First-principles data

Pt2CuAl6 (P-3m1), Ge substituting for Al (next to 6 Al and 4 Pt), 4.17% Ge by DFT (PBEsol) → density of states within about 0.4 eV of the Fermi level 0.329 states/eV per atom
ordered In₀.₅Al₁.₅O₃ (#146) by MACE-MPA-0+D3(BJ) (machine-learned potential) → bulk modulus 212 GPa
ordered Hf₀.₄Zr₀.₂Ti₀.₄S₂ (#5), ultrathin sheet, 1 ML by PBE+D3(BJ) → ionization potential 6.1 eV
ZrTiO4, (100) film, about 10 Å thick by PW91 → calculated band gap 2.4 eV
BiSbTe₃ (#160), ultrathin sheet, layer count 2 by PBE+D3 → cleavage energy 0.4 J/m²
MoSiC2 (P3m1), neutral Mo vacancy (site 2 of 2), 32-atom cell, from the pure elements by DFT (PBEsol) → formation energy 3.7 eV
RhCo (#187) by SevenNet-l3i5 (machine-learned potential) → shear modulus (Hill average) 73.87 GPa, Young's modulus (Hill average) 195.5 GPa, elastic constant C11 269.1 GPa, elastic constant C12 136.1 GPa, elastic constant C13 123.3 GPa, elastic constant C33 366.5 GPa
ordered In₀.₆₂₅Al₀.₃₇₅P₀.₂₅Sb₀.₇₅ (#6) by PET-OMat-S (machine-learned potential) → shear modulus (Hill average) 23.69 GPa, Young's modulus (Hill average) 60.41 GPa, highest zone-centre vibration of the computed cell 371.0 cm⁻¹, Poisson's ratio (Hill average) 0.275, Vickers hardness (empirical estimate) 3.577 GPa, longitudinal speed of sound in a polycrystal 3.983 km/s
Ti₃CrMo₂N₆ (#174) by RPBE → net magnetic moment 0.0 μB per atom
potassium phosphide (K₃P) (#194) by PET-OMat-S (machine-learned potential) → formation energy -0.2 eV per atom
ordered GeS₁.₇₅Se₀.₂₅ (#160), neutral Ge-site vacancy (VGe) (next to 6 S), simulation box of 24 atoms by DFT (PBEsol) (remark: doubtful) → net spin moment of the cell 0.243 μB, largest spin moment on one atom 0.023 μB
ordered RuGe₀.₅Si₀.₅ (#4) by DFT (PBEsol) → elastic Debye temperature 456.9 K